Calculated properties

aqueous-phase hydrolysis of the Si-N linkage by H3O⁺ in the SiF3-N(CH3)SiH3 cluster representing SiCN, 3 extra explicit H2O, [etchant] = 1 M, associative pathway; r²SCAN-D4/SMD//B3LYP-D4 (remark: this method missed its lab check); ΔG(separated reactants → reactant complex) at 25 °C 32.4 kJ/mol; Gibbs free energy of the first intermediate (adduct) relative to the separated reactants at 25 °C 54.5 kJ/mol; Gibbs free energy of the second transition state (H transfer) relative to the separated reactants at 25 °C 53.2 kJ/mol; Gibbs free energy of the second intermediate (adduct) relative to the separated reactants at 25 °C 13.5 kJ/mol; Gibbs free energy of the third intermediate (adduct) relative to the separated reactants at 25 °C -4.3 kJ/mol; Gibbs energy ΔG of the post-reactive complex relative to the reactants at infinite separation (25 °C) -45.2 kJ/mol
aqueous acid hydrolysis with H3O⁺ of the Ga–O bond of Ga(OH)2(H2O)–OSi(OH)3 (cluster model of Ga silicate), microsolvated by 3 additional H2O, c(etchant) = 1 mol/L, bond hydrolysis; ωB97M-V/SMD//B3LYP-D4 (remark: this method missed its lab check; includes the metal's uptake of water; the metal may hold too few waters; forms with a further bridge, which can be much lower, were left out); ΔG(separated reactants → reactant complex) at 25 °C -14.4 kJ/mol; Gibbs energy ΔG of the post-reactive complex relative to the reactants at infinite separation (25 °C) 1.3 kJ/mol